According to transition-state theory on optB88-vdW//r2SCAN+rVV10 (no better than guessing on published processes), the initial uptake of tetrakis(dimethylamido)molybdenum after the inhibitor acetylacetone (enol) (100 Pa; a layer with a one-molecule gap in each cell wherever it stays) on bare W(110) versus amorphous Si3N4 with 4.3 NH2 and 4.3 NH per nm² (precursor at 10 Pa) (remark: r2SCAN+rVV10 missed its lab check on sticking probabilities; first steps on ideal surfaces, not a film's selectivity; one patch of a glass that a learned potential made; the reference surface relaxed to a lower form; the slab has a lower form; this approach missed its lab check on selectivity; uptake on W(110) may be too high) has a log10(R_W(110)/R_Si3N4) for uptake at 150 °C of 32.5, a log10(R_W(110)/R_Si3N4) for uptake at 250 °C of 25.6 and a log10(R_W(110)/R_Si3N4) for uptake at 350 °C of 21.0.